First-principles data

tetragonal FeNi<sub>2</sub>Rh<sub>5</sub> [I4/mmm]
functional: DFT (r2SCAN)
L* (CIELAB colour): 89
CIELAB red-green coordinate a*: 0.00
CIE b*: 2
C*: 2

orthorhombic NbVW [Cmme]
functional: DFT (r2SCAN)
L* (CIELAB colour): 82
CIELAB red-green coordinate a*: 1
CIE b*: 4
C*: 4

tetragonal Y<sub>4</sub>Cu<sub>3</sub>Bi<sub>8</sub> [P-4m2]
functional: r2SCAN+rVV10
L* (CIELAB colour): 76
CIELAB red-green coordinate a*: 2
CIE b*: -3
C*: 3

tetragonal Mg<sub>5</sub>InAl [P4/mmm]
functional: DFT (r2SCAN)
L* (CIELAB colour): 91
CIELAB red-green coordinate a*: -1
CIE b*: -1
C*: 1

monoclinic Pd<sub>3</sub>Cu<sub>2</sub>Au<sub>2</sub> [C2/m]
functional: DFT (r2SCAN)
L* (CIELAB colour): 82
CIELAB red-green coordinate a*: 1
CIE b*: 5
C*: 5

tetragonal CaMg<sub>2</sub>Pt<sub>2</sub> [I4/mmm]
functional: DFT (r2SCAN)
L* (CIELAB colour): 77
CIELAB red-green coordinate a*: -2
CIE b*: -2
C*: 3

rhombohedral CaRh<sub>3</sub>Si<sub>7</sub> [R-3c]
functional: DFT (r2SCAN)
L* (CIELAB colour): 73
CIELAB red-green coordinate a*: 3
CIE b*: -6
C*: 7

K3Ag2PdCl9 [P-3m1]
functional: r2SCAN+rVV10
L* (CIELAB colour): 64
CIELAB red-green coordinate a*: 2
CIE b*: 32
C*: 32

Ca2CuAu4Ge3 [P-4m2]
functional: DFT (r2SCAN)
L* (CIELAB colour): 79
CIELAB red-green coordinate a*: 0.00
CIE b*: 0.00
C*: 1

Pd3S [Cmcm]
functional: DFT (r2SCAN)
L* (CIELAB colour): 74
CIELAB red-green coordinate a*: 8
CIE b*: 10
C*: 13

tetragonal La<sub>2</sub>Cu<sub>4</sub>InSn<sub>3</sub> [P-4m2]
functional: DFT (r2SCAN)
L* (CIELAB colour): 77
CIELAB red-green coordinate a*: 0.00
CIE b*: 3
C*: 3

tetragonal RhCu<sub>6</sub>Au [P4/mmm]
functional: DFT (r2SCAN)
L* (CIELAB colour): 84
CIELAB red-green coordinate a*: 0.00
CIE b*: 4
C*: 4

cubic MgZrCuAg [F-43m]
functional: DFT (r2SCAN)
L* (CIELAB colour): 76
CIELAB red-green coordinate a*: -3
CIE b*: 6
C*: 7

AgAu4 [C2/m]
functional: DFT (r2SCAN)
L* (CIELAB colour): 87
CIELAB red-green coordinate a*: 14
CIE b*: 27
C*: 31

rhombohedral Ca<sub>2</sub>Rh<sub>3</sub>Sb [R-3m]
functional: DFT (r2SCAN)
L* (CIELAB colour): 82
CIELAB red-green coordinate a*: 1
CIE b*: 8
C*: 8

Y5Ir2Zn [I4/mcm]
functional: DFT (r2SCAN)
L* (CIELAB colour): 80
CIELAB red-green coordinate a*: 1
CIE b*: 2
C*: 2

orthorhombic Sr<sub>3</sub>Ga<sub>2</sub>Ge<sub>3</sub> [Cmcm]
functional: DFT (r2SCAN)
L* (CIELAB colour): 74
CIELAB red-green coordinate a*: -1
CIE b*: -4
C*: 4

orthorhombic ordered Ta<sub>0.5</sub>Nb<sub>0.5</sub>CuAl [Amm2]
functional: DFT (r2SCAN)
L* (CIELAB colour): 79
CIELAB red-green coordinate a*: 0.00
CIE b*: 4
C*: 4

orthorhombic YbPdGa [Pnma]
functional: DFT (r2SCAN)
L* (CIELAB colour): 81
CIELAB red-green coordinate a*: -1
CIE b*: 5
C*: 5

tetragonal V<sub>2</sub>FePt [P4/mmm]
functional: DFT (r2SCAN)
L* (CIELAB colour): 83
CIELAB red-green coordinate a*: 0.00
CIE b*: -1
C*: 1

hexagonal CoGe [P6<sub>3</sub>/mmc]
functional: DFT (r2SCAN)
L* (CIELAB colour): 73
CIELAB red-green coordinate a*: 2
CIE b*: 9
C*: 9

MgNiIrSn [F-43m]
functional: DFT (r2SCAN)
L* (CIELAB colour): 74
CIELAB red-green coordinate a*: 1
CIE b*: 3
C*: 4

rhombohedral Hf<sub>2</sub>PdZn<sub>16</sub> [R3m]
functional: DFT (r2SCAN)
L* (CIELAB colour): 78
CIELAB red-green coordinate a*: 2
CIE b*: 1
C*: 2

orthorhombic Mn<sub>3</sub>Ru<sub>4</sub>Al [Pmmm]
functional: DFT (r2SCAN)
L* (CIELAB colour): 79
CIELAB red-green coordinate a*: 1
CIE b*: -2
C*: 2

monoclinic La<sub>6</sub>OsPt<sub>2</sub>Cl<sub>3</sub> [C2/m]
functional: r2SCAN+rVV10
L* (CIELAB colour): 56
CIELAB red-green coordinate a*: 7
CIE b*: -14
C*: 15

monoclinic Ca<sub>3</sub>Au<sub>7</sub>Ga<sub>4</sub> [C2/m]
functional: DFT (r2SCAN)
L* (CIELAB colour): 83
CIELAB red-green coordinate a*: 2
CIE b*: 1
C*: 2

trigonal BiPtAlO<sub>6</sub> [P-31c]
functional: DFT (r2SCAN)
L* (CIELAB colour): 48
CIELAB red-green coordinate a*: 2
CIE b*: 0.00
C*: 2

tetragonal Cr<sub>5</sub>Os [P4/mmm]
functional: DFT (r2SCAN)
L* (CIELAB colour): 81
CIELAB red-green coordinate a*: 0.00
CIE b*: 0.00
C*: 1

monoclinic Y<sub>2</sub>Mg<sub>3</sub>Pd<sub>2</sub> [C2/m]
functional: DFT (r2SCAN)
L* (CIELAB colour): 82
CIELAB red-green coordinate a*: 2
CIE b*: 7
C*: 8

orthorhombic Ca<sub>5</sub>LaPd<sub>6</sub> [Cmmm]
functional: DFT (r2SCAN)
L* (CIELAB colour): 82
CIELAB red-green coordinate a*: 1
CIE b*: 17
C*: 17

Mg4Rh3Cu [I4/mmm]
functional: DFT (r2SCAN)
L* (CIELAB colour): 83
CIELAB red-green coordinate a*: 0.00
CIE b*: 8
C*: 8

orthorhombic La<sub>2</sub>GaSi<sub>3</sub> [Imm2]
functional: DFT (r2SCAN)
L* (CIELAB colour): 76
CIELAB red-green coordinate a*: 1
CIE b*: 4
C*: 4